[RPBE//r2SCAN+rVV10] clean a-InGaZnO₄ surface, etch step *GaBr + *O + HBr(g) → *GaBr-Br + *O-H (HBr splitting its H-Br bond; once the site has reacted with 1 HBr), at a site with one Ga that starts bonded to O at 1.83, O at 1.86, O at 1.87 and Br at 2.28 Å, 1.16 nm² cell (remark: not checked against measurements; one patch of a glass that a learned potential made): adsorption energy before reaction (negative if bound) = -0.33 eV
[CCSD(T)//ωB97X-D3(BJ)] ion-pair production in the gas phase (e + AlBrI₂ → AlBrI⁺ + I⁻ + e) (remark: not checked against measurements): thermochemical threshold energy at 0 K = 7.74 eV
[a collision-limit estimate on CCSD(T)//PBE0-D3(BJ)] gas-phase reaction [Sc(OMe)3]2 → 2 Sc(OMe)3 (remark: not checked against measurements): log10 of an upper bound on the high-pressure rate constant in s⁻¹ (200 °C) = -10.2, log10 of an upper bound on the high-pressure rate constant in s⁻¹ (300 °C) = -4.8, log10 of an upper bound on the high-pressure rate constant in s⁻¹ (400 °C) = -1.0
[optB88-vdW//rev-vdW-DF2] fragmentation of adsorbed SiH₃Cl into adsorbed SiH₂Cl and one hydrogen adatom on the Si-terminated (111) face of C54 TiSi₂ precovered with titanium at an areal density of 17.6 atoms/nm², 1.36 nm² cell (remark: the same calculation in rev-vdW-DF2 missed its lab check on clean surfaces' barriers; the program warned about an electronic state; an adsorbed state may be short-lived; the path may rise further; only an estimate, as no saddle converged; a reactant or product has no intact minimum; further bonds break past the saddle): reverse activation barrier from the separately adsorbed products = 2.98 eV
[HSE06 on r2SCAN geometries] an extra Ru atom in hydrogenated amorphous silicon carbonitride (SiCN:H) with 21% H, charge +3, Fermi level at mid-gap, mean over cells' lowest sites (remark: not checked against measurements; the glass is a bond-switching model; the guest binds to a flaw of the glass in some cells; the glass settled further in some cells): solution energy (against a free Ru atom) = -0.57 eV
[rev-vdW-DF2] CH₃CH* + O* → CH₃C* + OH* on Ir(211) (remark: this method missed its lab check): activation barrier from the separately adsorbed reactants = 1.72 eV
[scalar-relativistic Hartree-Fock] an isolated pair of neutral P and Hf atoms, lowest electronic state found, relative to the separate atoms (remark: not checked against measurements): interaction energy (0.25 Å apart) = 10076.7 eV, interaction energy (0.3 Å apart) = 6393.4 eV, interaction energy (0.35 Å apart) = 4272.9 eV, interaction energy (0.4 Å apart) = 2969.7 eV, interaction energy (0.45 Å apart) = 2112.9 eV, interaction energy (0.5 Å apart) = 1523.4 eV
[r2SCAN meta-GGA] grain-boundary Ni in fcc Rh, S11 (113)[11̄0] symmetric tilt boundary, most stable site, one solute atom per 0.84 nm²: shortest Ni-Rh distance from the solute = 2.49 Å, Bader charge of the Ni solute = 0.25 e, Hirshfeld magnetic moment of the Ni solute = 0.83 μB, Voronoi volume of the Ni solute = 13.7 Å³
[DFT (PBEsol)] cubic tantalum carbide (Fm3̄m, #225), Al randomly substituted for Ta, 5.8 per 100 lattice sites, or 12% of the Ta sites: root-mean-square displacement of the atoms from their lattice sites = 0.03 Å, largest principal strain against the perfect crystal at equal volume (in any cell, uncertain by up to 2 points) = 0.1 %
[RPBE + harmonic transition-state theory on rescaled rev-vdW-DF2 geometries and vibrations] outward N diffusion at Ru(101̄0), 1.4 N atoms/nm², from its most stable site up to 2.15 Å deep to that on the surface (remark: almost no barrier, so only a formal rate): log10 of the rate constant in s⁻¹ (200 °C) = 13.0, log10 of the rate constant in s⁻¹ (300 °C) = 13.0, log10 of the rate constant in s⁻¹ (400 °C) = 13.0
[r2SCAN+rVV10] α-quartz SiO2(10-10) with 7.6 vicinal silanols per nm², etch step (*O)3SiF + HF(g) + H2O(g) → (*O)2SiF2 + *OH + H2O(g) (HF breaking the Si-O back bond, with H2O as the proton's relay), 1.31 nm² cell (remark: the reference surface relaxed to a lower form): Si-F distance at the transition state (a bond that the reaction forms) = 1.81 Å, O-H distance at the transition state (a bond that the reaction forms, shorter of two) = 1.09 Å, O-H distance at the transition state (a bond that the reaction forms, longer of two) = 1.92 Å, F-H distance at the transition state (a bond that the reaction breaks) = 1.30 Å, O-H distance at the transition state (a bond that the reaction breaks) = 0.99 Å, Si-O distance at the transition state (a bond that the reaction breaks) = 1.71 Å
[LAK] O vacancy in Mo(110)/a-SiO₂/Mo(110) with Δn_O = +1.8 nm⁻², 9.2 Å from the electrode's outer plane at interface 1, in the amorphous SiO2, at a site bonded to 2 Si, 8.9×10¹³ per cm² (remark: one site in one model; includes a wider rearrangement of the stack; not checked against measurements): formation energy at the electrode's Fermi level (against O2 molecules) = 6.17 eV, scavenging energy to move this site's O into the electrode (negative if favourable) (between the electrode's inner atoms) = 5.15 eV, energy to move this site's O to the nearer interface (negative if favourable) = 2.10 eV
[r2SCAN + T-matrix] 4H-silicon carbide (P6₃mc, #186), Na substitutional on C (NaC), 4H polytype, hexagonal (h) C site, charge +3, Na relaxed off the site, like an interstitial beside a vacancy (remark: not checked against measurements; the defect's scattering is probably a little low; a weak resonance can come from the cell's size): resonant phonon-scattering frequency = 3.4 THz
[BEEF-vdW on rescaled rev-vdW-DF2 geometries] NiAl(110) slab with one Ge atom substituted at the Ni site 4.2 Å below its Al/Ni-terminated surface (remark: the same calculation in rev-vdW-DF2 missed its lab check on pure metals): substitution energy (Ge taken from solid Ge, Ni returned to ferromagnetic solid Ni) = 2.49 eV
[RPBE] the Σ11 (441)/(-2-25)[1-10] asymmetric tilt grain boundary in fcc Ag (remark: not checked against measurements; a lower structure may exist; the work of separation may be too high; may not be converged; may depend on the cell's size): work of separation = 1.00 J/m²
[DLPNO-CCSD(T)/CBS//B3LYP-D4 plus ωB97M-V/SMD solvation with no outer waters] formation of [TaOF₃(OH)(H₂O)]⁻ and H₂O from [TaF₂(OH)₄]⁻ and HF in aqueous media (remark: not checked against measurements, and ωB97M-V/SMD's mean absolute error on binding constants is 8.1 log units): log10 of the equilibrium constant at 25 °C = 13.4
[r2SCAN meta-GGA] amorphous In-Ga-Zn-O (In:Ga:Zn = 3:1:2), In atom (bonded to 6 O at 2.14 to 2.24 Å), defect-free, quenched sample 2 (remark: such values missed their lab check, which had only other elements; a learned potential made the glass): quadrupole coupling C_Q of ¹¹⁵In = 137 MHz, field-gradient asymmetry η = 0.77
[ωB97X-D3(BJ)] gaseous SiMe3I, name: iodotrimethylsilane: Si-C distance (center to ligand) = 1.862 Å, Si-I distance = 2.450 Å, C-Si-C angle = 112 degrees, C-Si-I angle = 107 degrees
[r2SCAN meta-GGA] cubic cadmium telluride (F4̄3m, #216), He interstitial at the (111) coherent twin boundary, a rotation twin, charge 0: Bader charge of He (on the lowest site in the fault) = -0.05 e, distance from He to its nearest atom (on the lowest site in the fault) = 2.985 Å, Bader charge of He (far from the fault) = -0.05 e, distance from He to its nearest atom (far from the fault) = 2.889 Å, relaxation volume (far from the fault) = 3.8 Å³
[LAK on r2SCAN geometries] amorphous In-Ga-Zn-O (In:Ga:Zn = 2:1:3), In atom (bonded to 6 O; 3.30 Å from the defect) at an O vacancy holding one H (charge -1; as H on metal; the missing O was bonded to 2 In and 1 Zn; nearest metals Zn at 1.8 Å, In at 2.1 Å, In at 2.3 Å, In at 3.3 Å and In at 3.4 Å) (remark: such values missed their lab check, which had only other elements; a learned potential made the glass; metals trap two of the electrons, and in HSE06 such forms are almost never as stable as charge +1; includes a lasting rearrangement of the glass): quadrupole coupling C_Q of ¹¹⁵In = -227 MHz
[HSE06 + Boltzmann transport with a constant mean free path] Chevrel-phase Mo₃Se₄, r2SCAN structure (remark: not checked against measurements; this method found a gap on its coarse mesh, which may be false): transverse orbital magnetoresistance Δρ/ρ (averaged over three axes, with field times mean free path at 100 T nm) = 8.3 %, transverse orbital magnetoresistance Δρ/ρ (averaged over three axes, with field times mean free path at 1000 T nm) = 170 %, longitudinal orbital magnetoresistance Δρ/ρ (averaged over three axes, with field times mean free path at 100 T nm) = 5.6 %, longitudinal orbital magnetoresistance Δρ/ρ (averaged over three axes, with field times mean free path at 1000 T nm) = 90 %
[r2SCAN with semicore states] amorphous indium gallium oxide with an atomic In:Ga ratio of 3:1, Ga atom (bonded to 5 O at 1.90 to 1.98 Å), defect-free, quenched sample 2 (remark: such values missed their lab check; a learned potential made the glass): quadrupole coupling C_Q of ⁷¹Ga = 13.4 MHz
[r2SCAN meta-GGA] amorphous In-Ga-Zn-O (In:Ga:Zn = 1:3:2), Ga atom (neighbours O at 1.84, 1.84 and 1.90 Å; H at 1.58 Å; nearest metal In at 3.00 Å; 1.58 Å from the defect) at an O vacancy holding one H (charge -1; as H on metal; the missing O was bonded to 2 In and 1 Ga; nearest metals In at 1.4 Å, In at 1.8 Å, Ga at 2.3 Å, Zn at 3.4 Å and Zn at 3.4 Å) (remark: such values missed their lab check; a learned potential made the glass; metals trap two of the electrons, and in HSE06 such forms are almost never as stable as charge +1): quadrupole coupling C_Q of ⁷¹Ga = -16.2 MHz, field-gradient asymmetry η = 0.85
[PBEsol on r2SCAN geometries] Cu (Fm-3m), slip by 1/2[1-10] on (111) (remark: not checked against measurements): unstable stacking fault energy (relaxed only along the normal) = 584 mJ/m²